Calculated properties

r²SCAN predicts that Ni4Ge3Si (P21/m) has a permittivity at 633 nm (ε1) of 2.9 and a permittivity at 633 nm (ε2) of 24.

r²SCAN predicts that MnNi14Al (No. 123) has a volume of 11 Å³/atom.